DFT results

Ga2 N5 Sc1 Y2 [Imm2, #44] | PET-OMAD-S (machine-learned potential) | GH 37.63 GPa | polycrystalline Young's modulus (Hill) 103.5 GPa | Poisson's ratio (Hill) 0.375 | isotropic aggregate VP 6.128 km/s | vt (polycrystal) 2.743 km/s | elastic-constant Debye temperature TD 379.1 K